formula; case; method; remark; result
InGaZnO4 (amorphous); "O atom (bonded to 1 Ga and 3 Zn; 1.97 Å from the defect) at interstitial H (charge +1; as a hydroxyl; nearest metals Zn at 2.3 Å, In at 2.5 Å, In at 2.6 Å, Ga at 2.8 Å and Zn at 3.0 Å)"; DFT-r2SCAN; "not checked against measurements; a learned potential made the glass; without the cell's charged background, about 0.2 eV higher per unit of positive charge; with the core hole its sign may differ"; "initial-state O 1s binding-energy shift (relative to its element's mean in the defect-free film) -0.19 eV; initial-state O 1s binding-energy shift (relative to the same atom without the defect) -0.02 eV"
methylated a-SiO2 (SiOCH model) with 2.8 Si-CH3 and 1.4 OH per nm²; reaction CF3C2H4SH → C3H4F3S* + H* (by S-H scission, opening one of the surface's Si-O bonds), cell footprint 1.45 nm², gas pressure set to 10 Pa; transition-state theory on optB88-vdW//r2SCAN+rVV10; "r2SCAN+rVV10 missed its lab check on sticking probabilities; one patch of a glass that a learned potential made; the slab may have a lower form; with estimated vibrations"; log10 of the rate constant of the reaction from the adsorbed state in s⁻¹ (250 °C) -2.0